Calculated properties

Vanadium at a substitutional site in fcc Cu (12.5% V substitution) was studied in DFT (PBEsol), where its near-Fermi-level density of states (DOS, window half-width ≈ 0.4 eV) equals 0.659 states/eV per atom, its spin polarization near E_F equals 39.45 %, its total magnetization of the cell equals 2.857 μ_B and its maximum spin magnetic moment on a single atom equals 2.068 μ_B. Within PBEsol+D3, Cd(Ag) in rhombohedral silver gold selenide Ag₃AuSe₂ (R32, rhombohedral) (site fraction 1/12) (remark: doubtful: it includes the strain energy of another functional's geometry) is found to have a ΔE_sub of -0.29 eV. the rhombohedral Pd-Cu-Sn compound Pd₂CuSn₄ (0001) surface (R3̄m, rhombohedral) (9.0 Å thick) was studied in r2SCAN meta-GGA, where its specific surface energy equals 0.78 J/m². Within optB88-vdW, rhombohedral Mg-La-Pd-Ag compound MgLaPdAg (R3m, rhombohedral) (remark: doubtful: it includes the strain energy of another functional's geometry) is found to have a ΔH_f of -0.56 eV/atom. orthorhombic MnSeO₄ (Cmcm, orthorhombic) was studied in PBEsol0, where its magnetization M equals 0.83 Bohr magnetons per atom. Bi(Sn) in rhombohedral strontium tin iodide Sr₂SnI₆ (R3̄m, rhombohedral) (site fraction 1/4) was studied in r²SCAN+D3(BJ), where its length of lattice vector a equals 4.722 angstrom, its c lattice constant equals 62.34 angstrom, its average nearest-neighbor distance at the 6-coordinate dopant site equals 3.216 angstrom and its relative variation of the volume per atom equals 0.715 %. Within DFT (PBEsol), neutral Mn(Rh) in rhombohedral Ca-Mn-Rh compound Ca₂MnRh₃ (R3̄m, rhombohedral) (36 atoms/cell) is found to have a mean outward displacement of first-shell atoms from the defect site of 0.002 angstrom and a maximum host-atom displacement of 0.119 angstrom. Au6Zn8Ga (R-3) was studied in DFT (PBEsol), where its lowest Γ-point phonon frequency excluding acoustic modes (imaginary reported as negative) equals 34.68 cm-1. Neutral V(In) (site 3 of 3) in tetragonal Ca-Rh-In compound Ca₂RhIn₈ (P4/mmm, tetragonal) (33 atoms/cell) was studied in r2SCAN meta-GGA, where its mean outward displacement of first-shell atoms from the defect site equals -0.127 angstrom and its maximum host-atom displacement equals 1.437 angstrom. Si3GeSn2 (P3m1) was studied in TM, where its near-Fermi-level density of states (DOS, window half-width ≈ 0.4 eV) equals 0.181 states/eV per atom. S(F) in tetragonal Cs₃H₂F (I4/mmm, tetragonal) (site fraction 1/5) was studied in r2SCAN meta-GGA, where its length of lattice vector a equals 4.481 angstrom, its c lattice constant equals 18.77 angstrom, its average nearest-neighbor distance at the 6-coordinate dopant site equals 3.373 angstrom and its relative variation of the volume per atom equals 4.428 %. The (001) surface of NbMoSi (Pnma) (4.0 Å film) was studied in SCAN+rVV10, where its vacuum work function equals 4.43 eV. orthorhombic Cu₂GeS₃ (Imm2, orthorhombic) was studied in r2SCAN meta-GGA, where its V/N equals 18.3 Å³ per atom. Within HSE06 hybrid DFT, hexagonal Th-Pb compound Th₅Pb₄ (P6₃/mcm, hexagonal) is found to have a near-Fermi-level density of states (DOS, window half-width ≈ 0.4 eV) of 0.601 states/eV per atom. Within PET-OMat-S (machine-learned potential), tetragonal Fe-Al compound Fe₂Al (I4/mmm, tetragonal) is found to have a lowest Γ-point phonon frequency excluding acoustic modes (imaginary reported as negative) of 232.8 cm-1. Within r²SCAN+SOC, NbW6Mo (P4/mmm) is found to have a near-Fermi-level density of states (DOS, window half-width ≈ 0.4 eV) of 0.380 states/eV per atom.